We ran PBEsol + defect scattering theory on O at a vacancy of Au near Au on Al's site in AuAl (P21/m) (replacing one 2e Al atom whose nearest neighbor is Au at 2.61 Å, cell with β = 92°) (remark: not checked against measurements; less reliable, as a host atom has left its site; may depend on the cell's size) and found that its orientationally averaged specific residual resistivity (dilute limit) is 28.5 μΩ cm per at.%. When the O–vacancy complex (O_i–V_Nb) in niobium trialuminide (Al3Nb) (I4/mmm, tetragonal) (D022 structure) is calculated with LAK + defect scattering theory (remark: not checked against measurements; only the initial slope, as a whole at.% may add far less), the orientationally averaged specific residual resistivity (dilute limit) is 119 μΩ cm per at.%. We ran r2SCAN + defect scattering theory on the H–vacancy complex (H_i–V_Cu) in AlCu (C2/m, monoclinic) (vacancy on the 4i Cu site whose nearest neighbor is Al at 2.49 Å, cell with β = 125°) (remark: not checked against measurements) and found that its orientationally averaged specific residual resistivity (dilute limit) is 6.68 μΩ cm per at.%, its Δρ0,a/c in the dilute limit is 8.27 μΩ cm per at.%, its residual resistivity increase per at.% of defects along [010], dilute limit is 5.27 μΩ cm per at.% and its c-axis residual resistivity per atomic percent in the dilute limit is 6.35 μΩ cm per at.%. When the rearranged defect that replaces one Al with Cl in Al6Re (Cmcm) is calculated with LAK + defect scattering theory (remark: not checked against measurements; only the initial slope, as a whole at.% may add far less; less reliable, as a host atom has left its site), the orientationally averaged specific residual resistivity (dilute limit) is 64.0 μΩ cm per at.%. We ran r2SCAN + defect scattering theory on one extra P atom in titanium disilicide (TiSi2) (Cmcm, orthorhombic) (having taken the site of one Si, which it pushed off) (remark: not checked against measurements; less reliable, as a host atom has left its site) and found that its orientationally averaged specific residual resistivity (dilute limit) is 54.3 μΩ cm per at.%, its Δρ0,a/c in the dilute limit is 29.2 μΩ cm per at.%, its residual resistivity increase per at.% of defects along [010], dilute limit is 103 μΩ cm per at.% and its c-axis residual resistivity per atomic percent in the dilute limit is 30.6 μΩ cm per at.%. We ran PBEsol + defect scattering theory on Ni on Co's site near Co on Si's site in cobalt disilicide (CoSi2) (Fm-3m, cubic) (remark: not checked against measurements) and found that its Δρ0/c in the dilute limit is 25.1 μΩ cm per at.%. When the O–vacancy complex (O_i–V_Al) in WAl5 (P6_322, hexagonal) (vacancy on the 2b Al site, in a hole beside the vacant site) is calculated with RPBE + defect scattering theory (remark: not checked against measurements; only the initial slope, as a whole at.% may add far less), the orientationally averaged specific residual resistivity (dilute limit) is 29.5 μΩ cm per at.%. We ran PBEsol + defect scattering theory on the N–vacancy complex (N_i–V_Al) in TiAl2 (Cmmm, orthorhombic) (vacancy on the 2d Al site, in a hole beside the vacant site, with the a axis shorter than b) (remark: not checked against measurements) and found that its orientationally averaged specific residual resistivity (dilute limit) is 18.6 μΩ cm per at.%. We ran r2SCAN + defect scattering theory on the N–vacancy complex (N_i–V_Ca) in CaAl2 (Fd-3m, cubic) (remark: not checked against measurements; a host atom left its site as it relaxed) and found that its Δρ0/c in the dilute limit is 20.7 μΩ cm per at.%. When the C–vacancy complex (C_i–V_Ru) in Al3Ru2 (I4/mmm, tetragonal) is calculated with PBEsol + defect scattering theory (remark: not checked against measurements; only metastable, as the same atoms are lower as a pair), the orientationally averaged specific residual resistivity (dilute limit) is 69.4 μΩ cm per at.%. When the C–vacancy complex (C_i–V_Al) in scandium trialuminide (Al3Sc) (Pm-3m, cubic) is calculated with r2SCAN + defect scattering theory (remark: not checked against measurements), the Δρ0/c in the dilute limit is 17.9 μΩ cm per at.%. We ran LAK + defect scattering theory on an added C atom in PtAl2 (Fm-3m) (having taken the site of one Pt, which it pushed off) (remark: not checked against measurements; less reliable, as a host atom has left its site; another form has nearly the same energy) and found that its Δρ0/c in the dilute limit is 17.7 μΩ cm per at.%. We ran RPBE + defect scattering theory on the O–vacancy complex (O_i–Vac_V) in vanadium trialuminide (Al3V) (I4/mmm, tetragonal) (D022 structure) (remark: not checked against measurements; only the initial slope, as a whole at.% may add far less) and found that its orientationally averaged specific residual resistivity (dilute limit) is 126 μΩ cm per at.%.